Calculated properties

Calculations on a neutral Pd_{Cu} center in triclinic Cu₂PdPt₈ (#2) (33-site supercell, all Δμ = 0 relative to the elemental phases) with DFT (PBEsol) yield a formation energy E_f of 0.23 eV.

With DFT (r2SCAN), we obtain for a neutral V_{Zn} center (site 6 of 8) in rhombohedral SSe₇Zn₈ (#160) (48-site supercell, all Δμ = 0 relative to the elemental phases) a formation energy E_f of 3.79 eV.

Calculations on a neutral In_{Sc} center (next to 2 In and 10 Sc) in cubic InSc₇ (#225) (Sc-rich case, periodic cell with 32 atoms) with hybrid DFT (HSE06) (remark: doubtful: it includes the strain energy of another functional's geometry) yield a formation energy E_f of 0.26 eV.

Calculations on a neutral Bᵢ center in trigonal MgPdZr (#157) (27-site supercell, all Δμ = 0 relative to the elemental phases) with r2SCAN+D3(BJ)+SOC (remark: doubtful: it includes the strain energy of another functional's geometry) yield a formation energy E_f of -0.18 eV.